formula  system  theory  remark  result
reaction Ru(PhEt)* → Ru(cyclo[C(CHCH3)CHCHCHCHCH])* + H* on Ru(10-11)  PhEt: ethylbenzene  harmonic transition-state theory on optB88-vdW//rev-vdW-DF2  the same calculation in rev-vdW-DF2 missed its lab check on barriers  log10 k_fwd (s⁻¹) at 200 °C 7.3; log10 k_fwd (s⁻¹) at 300 °C 8.3; log10 k_fwd (s⁻¹) at 400 °C 9.0; base-10 logarithm of the per-site reverse rate constant in s⁻¹ at 300 °C and unit coverages 2.0
decomposition of adsorbed Mo(CH₃)Cl₃ to adsorbed MoCl₃ and adsorbed CH₃ on the Mo(110) surface  -  harmonic transition-state theory on rev-vdW-DF2  this method missed its lab check on barriers; a bond is so stretched that an adsorbate may be little more than its pieces; further bonds break past the saddle  log10 k_fwd (s⁻¹) at 200 °C 11.0; log10 k_fwd (s⁻¹) at 300 °C 11.4; log10 k_fwd (s⁻¹) at 400 °C 11.8
the reaction CF3CO* → CF3* + CO* on Rh(111) precovered with 4.0 CO per nm²  1.01 nm² cell  harmonic transition-state theory on r2SCAN+rVV10//rev-vdW-DF2  the same calculation in rev-vdW-DF2 missed its lab check on clean surfaces' barriers; the slab's lower magnetic state isn't used  log10 k_fwd (s⁻¹) at 200 °C -1.4; log10 k_fwd (s⁻¹) at 300 °C 1.2; log10 k_fwd (s⁻¹) at 400 °C 3.1; base-10 logarithm of the per-site reverse rate constant in s⁻¹ at 300 °C and unit coverages -7.0